First-principles data

When slip by 1/3[-1-123] on (11-22) in Cd [P63/mmc] is calculated with LDA on r2SCAN geometries (remark: not checked against measurements), the unstable stacking fault energy (relaxed only along the normal) is 510 mJ/m².
We ran PBEsol ΔSCF on r2SCAN+rVV10 geometries on a C atom (in CH3; bonded to 3 H, and to Si of the surface) of reacted ZnMe2 (split into CH3Zn (on Co) and CH3 (on Si)) on clean CoSi₂(111) surface with Si–Co–Si trilayer termination (adsorbed at an areal density of 0.91/nm²) (remark: its lab check passed, but had no case like this; other products may be lower) and found that its core-level C 1s binding energy (from the Fermi level, calibrated to one measured line) is 283.29 eV.
We ran hybrid DFT (HSE06) on interstitial gallium in 3C-GaP (charge 0, spin 1/2, about Cs symmetry, nucleus: P with 5 Ga at 2.37 to 2.62 Å, 2.43 Å from the atom with the most spin, mean of 2 alike) (remark: this charge is never the stable one; the state is in doubt; the isotropic part lacks core polarization) and found that its isotropic ³¹P hyperfine coupling a is 181 MHz and its axial ³¹P hyperfine coupling b (A∥ = a + 2b) is 8.11 MHz.
We ran ωB97X-D3(BJ) on the transition state of the gas-phase reaction Hf(MeCp)2(CH3)2 + Si(NH2)4 → Hf(NHSi(NH2)3)(MeCp)2(CH3) + CH4 (singlet path; second reactant: a molecular model of an amino group; surface modeled: silicon nitride) and found that its magnitude of the imaginary frequency is 1370 cm-1, its Hf-H distance (additional bond between the two reactants) is 2.15 Å, its Hf-H Mayer bond order (additional bond between the two reactants) is 0.21 and its total Hirshfeld charge on the first reactant's atoms is 0.04 e.
When the band of the umbrella of CH3 bonded to N (mixed with the antisymmetric deformation of CH3 bonded to N; 4 modes per cell) at the reacting site after the step N-H* + SiMe2(NMe2)2 → N-SiMe(NMe2)2* + CH4 on β-Si₃N₄(0001) with surface densities of 6.0 nm⁻² for NH₂ and 6.0 nm⁻² for NH (1.5 nm² surface cell) is calculated with DFT (PBEsol) (remark: not checked against measurements; the product may have lower forms; rough, from few k-points), the infrared intensity (per cell, summed over both in-plane directions) is 4.3 km/mol.
We ran r2SCAN+rVV10//rev-vdW-DF2 on the reaction SiHN(CH3)2* → N(CH3)2* + SiH* on Si-terminated MnP-type RhSi(011) (axes b < a < c) (remark: not checked against measurements) and found that its reaction energy (each species adsorbed separately) is 0.60 eV.
We ran PBE0-D3(BJ)//ωB97X-D3(BJ) on the reactant complex of the gas-phase ligand exchange WH2Cp2 + Al(CH3)3 → WH(CH3)Cp2 + AlH(CH3)2 (singlet) (remark: not checked against measurements) and found that its enthalpy at 298 K relative to the separated reactants is -75.0 kJ/mol.
We ran PBE0-D3(BJ)//ωB97X-D3(BJ) on the gas-phase DEA pathway from GeCl₄(NH₃) to Cl plus a GeCl₃(NH₃)⁻ ion consisting of weakly bound subunits (remark: not checked against measurements) and found that its thermochemical threshold energy at 0 K is -0.15 eV.